Calculated properties

We ran SevenNet-l3i5 (machine-learned potential) on SnPbS2 (space group P4/mmm) (remark: doubtful: the cell and its end members may not have kept one structure) and found that its enthalpy of mixing ΔH_mix from the Fm-3m end members PbS and SnS is 5.447 meV atom⁻¹.